Computed values

CoU2O6 (P321, #150), T = 300 K
functional: r2SCAN+U
cutoff frequency for 50% of the phonon heat transport in 100 nm grains: 56 cm^-1
cutoff frequency for 90% of the phonon heat transport in 100 nm grains: 142 cm^-1

CuSiAsS (R3m, #160), T = 600 K
functional: r2SCAN meta-GGA
cutoff frequency for 50% of the phonon heat transport in 100 nm grains: 71 cm^-1
cutoff frequency for 90% of the phonon heat transport in 100 nm grains: 145 cm^-1

half-Heusler VCoSn (F-43m, #216), T = 600 K
functional: r2SCAN meta-GGA
cutoff frequency for 50% of the phonon heat transport in 100 nm grains: 94 cm^-1
cutoff frequency for 90% of the phonon heat transport in 100 nm grains: 236 cm^-1

Ba2ErSbO6 (Fm-3m), at 300 K
functional: r2SCAN meta-GGA
cutoff frequency for 50% of the phonon heat transport in 100 nm grains: 119 cm^-1
cutoff frequency for 90% of the phonon heat transport in 100 nm grains: 217 cm^-1